DFT results

LAK predicts that Sn2TeO5 in P-421c (remark: doubtful: it includes the strain energy of another functional's geometry) has a formation energy from the elements of -1.24 eV/atom.